Computed values

Task: estimate the PBEsol ΔSCF on r²SCAN+rVV10 geometries result for a surface O atom (bonded to Si, and to B of the adsorbate; level with the adsorbate-free surface's top heavy atom) beside reacted BCl3 (split into BCl2 (on O) and Cl (on Si)) on amorphous SiO2 with 4.1 F per nm² (coverage 0.69 per nm²) (remark: its lab check passed, but had no case like this; one small patch, and a learned potential made the glass; the surface is metastable, as it has a lower form; other products may be lower).
Answer: core-level O 1s binding energy (from the vacuum level of the adsorbate-free surface, calibrated to one measured line) 539.25 eV and core-level O 1s binding-energy shift (relative to the substrate's own line) 0.48 eV